Simulation summary

Formula & Space group & Case & Method & Remark & ΔH$_f$ (E$_F$ = E$_{VBM}$ + E$_g$/2) [eV] \\
\hline
KHfS2F & P21/m & F on S's site, site 2e at 0.66 0.25 0.37, in the growth that favours it most & r2SCAN with HSE06 band edges & further charges may be stable & -0.29 \\
scheelite lanthanum orthoniobate & - & Cl$_{O}$ defect, growth conditions most conducive to defect formation & r2SCAN with HSE06 band edges & further charges may be stable & 0.74 \\